First-principles data

According to HSE, CuGa2AsTe2 in I-4m2, no. 119 has a calculated band gap of 0.9 eV. According to r²SCAN, Cs2GeF2Cl4 in I4/mmm, no. 139 (+1% biaxial strain in the (001) plane) has a static dielectric constant ε0 of 6. At the GGA-PBEsol level, TaNbWSi6 in Fmm2 (remark: without LO-TO splitting) shows a highest Γ-point phonon frequency of 385 cm^-1. At the GGA-PBEsol level, InGaY2N4 in R3m, no. 160 (+2.4% uniaxial strain along [11-20]) shows a calculated band gap of 0.7 eV. At the HISS level, BeCd2ZnSe4 in R3m, no. 160 shows a calculated band gap of 2.3 eV. According to LDA, Al4GeO8 in C2/m has a hole eff. mass (directional harmonic avg.) of 4.096 m_e. According to HSE, La4Ga4SeS in C2/m, no. 12 has a ΔHf of -1.4 eV atom⁻¹. At the GGA-PBEsol level, CdHg2ZnTe4 in P-4m2 shows a ΔHf of -0.3 eV atom⁻¹. At the r²SCAN level, MgZn3O4 in Cmmm, no. 65 (-2.4% uniaxial strain along [100]) shows an energy relative to the unstrained structure of 4.069 meV atom⁻¹ and a uniaxial stress σ (positive in tension) of -5.757 GPa. According to N12, Mn2OSe in P3m1, no. 156 (at 1 GPa) has a net magnetization of 0.8 μ_B/atom. According to GGA-PBEsol, Sc2YAl2N5 in R3m, no. 160 (remark: doubtful: the gap is so narrow that the bands may be crossed or inverted) has a calculated band gap of 0.1 eV. According to LDA, NiLi in Pm-3m (remark: without LO-TO splitting) has a highest Γ-point phonon frequency of 467 cm^-1. At the HSE level, SrWO3 in Pm-3m shows a ΔHf of -2.3 eV atom⁻¹. At the rev-vdW-DF2 level, MgLaAl2 in P4/mmm shows an average volume per atom of 24 Å^3/atom. At the GGA-PBEsol level, ScCdAg2 in P4mm, no. 99 shows a ΔHf of -0.2 eV atom⁻¹. According to r²SCAN+D3(BJ), Sn2S2SeTe in P3m1, no. 156 (+1% uniaxial strain along [1-100]) has a lowest optical phonon frequency at Γ (imaginary shown as negative) of 22.94 cm^-1.